Computed values

| formula | space group | theory | V/N [Å³ per atom] |
|---|---|---|---|
| Cd1 Mg1 S1 Te1 | Pmc2₁ | MACE-MPA-0 (machine-learned potential) | 29.9 |